Simulation summary

rev-vdW-DF2 predicts that adsorbed HCOO on Ir(111) with preadsorbed F at 11.6 atoms/nm² (supercell area of 1.03 nm²) has a d_min(O–Ir), adsorbate O to surface Ir of 2.03 Å, a length of the O–C bond in the adsorbed state of 1.27 Å and a length of the C–H bond in the adsorbed state of 1.10 Å.